First-principles data

crystal  system  theory  remark  initial-state Ga 1s binding-energy shift (relative to its element's mean in the defect-free film) [eV]  initial-state Ga 1s binding-energy shift (relative to the same atom without the defect) [eV]
amorphous In-Ga oxide (In:Ga = 3:1)  Ga atom (bonded to 4 O; 1.90 Å from the defect) at an O vacancy (charge 0; the missing O was bonded to 1 In and 2 Ga; nearest metals Ga at 1.6 Å, Ga at 1.9 Å, In at 2.0 Å, Ga at 3.2 Å and In at 3.2 Å)  DFT-r2SCAN  not checked against measurements; a learned potential made the glass; with the core hole its sign may differ  0.71  0.39
low-density amorphous InGaZnO4 (5.24 g/cm³)  Ga atom (bonded to 4 O; 2.42 Å from the defect) at interstitial H (charge +1; as a hydroxyl; nearest metals Ga at 2.4 Å, Ga at 2.5 Å, Ga at 2.5 Å, Ga at 2.6 Å and Zn at 2.8 Å)  DFT-r2SCAN  not checked against measurements; a learned potential made the glass; without the cell's charged background, about 0.2 eV higher per unit of positive charge; with the core hole its sign may differ  0.01  0.25
amorphous In-Ga-Zn oxide (In:Ga:Zn = 1:3:6)  Ga atom (bonded to 4 O; 3.18 Å from the defect) at an O vacancy (charge 0; the missing O was bonded to 1 In, 2 Ga and 1 Zn; nearest metals Ga at 1.6 Å, Ga at 1.7 Å, Zn at 1.8 Å, In at 2.8 Å and Ga at 3.2 Å)  DFT-r2SCAN  not checked against measurements; a learned potential made the glass; with the core hole its sign may differ  0.21  0.00
amorphous indium gallium zinc oxide with an atomic ratio of In:Ga:Zn = 2:2:1  Ga atom (bonded to 4 O; 3.91 Å from the defect) at interstitial H (charge -1; as a hydroxyl; nearest metals Zn at 2.3 Å, Ga at 2.4 Å, Ga at 2.4 Å, In at 2.8 Å and In at 2.9 Å)  DFT-r2SCAN  not checked against measurements; a learned potential made the glass; it may ionize in a larger cell; metals trap two of the electrons, and in HSE06 such forms are almost never as stable as charge +1; without the cell's charged background, about 0.2 eV higher per unit of positive charge; with the core hole its sign may differ  -0.18  0.01
amorphous indium gallium zinc oxide with an atomic ratio of In:Ga:Zn = 4:2:3  Ga atom (bonded to 4 O; 3.08 Å from the defect) at interstitial H (charge +1; as a hydroxyl; nearest metals Zn at 2.3 Å, Zn at 2.4 Å, In at 2.7 Å, In at 2.8 Å and Ga at 2.9 Å)  DFT-r2SCAN  not checked against measurements; a learned potential made the glass; the structure isn't a minimum in HSE06; includes a lasting rearrangement of the glass; without the cell's charged background, about 0.2 eV higher per unit of positive charge; with the core hole its sign may differ  0.32  0.28
amorphous indium gallium zinc oxide with an atomic ratio of In:Ga:Zn = 1:2:1  Ga atom (neighbours O at 1.79, 1.80, 1.85 and 1.89 Å; nearest metal Ga at 2.90 Å; 2.4 Å from the defect) at interstitial H (charge +1; as a hydroxyl; nearest metals Ga at 2.4 Å, In at 2.6 Å, In at 2.7 Å, In at 2.9 Å and In at 3.0 Å)  DFT-r2SCAN  not checked against measurements; a learned potential made the glass; without the cell's charged background, about 0.2 eV higher per unit of positive charge; with the core hole its sign may differ  0.02  0.29
amorphous Ga2O3  Ga atom (bonded to 5 O; 1.98 Å from the defect) at an O vacancy holding one H (charge +1; as H on metal; the missing O was bonded to 3 Ga; nearest metals Ga at 1.8 Å, Ga at 2.0 Å, Ga at 2.3 Å, Ga at 3.1 Å and Ga at 3.2 Å)  DFT-r2SCAN  not checked against measurements; a learned potential made the glass; without the cell's charged background, about 0.2 eV higher per unit of positive charge; with the core hole its sign may differ  0.17  0.34
amorphous In-Ga-Zn oxide (In:Ga:Zn = 1:4:1)  Ga atom (bonded to 5 O; 3.56 Å from the defect) at interstitial H (charge +1; as a hydroxyl; nearest metals Ga at 2.3 Å, Zn at 2.5 Å, Ga at 2.5 Å, Ga at 2.5 Å and Zn at 2.8 Å)  DFT-r2SCAN  not checked against measurements; a learned potential made the glass; without the cell's charged background, about 0.2 eV higher per unit of positive charge; with the core hole its sign may differ  -0.16  -0.06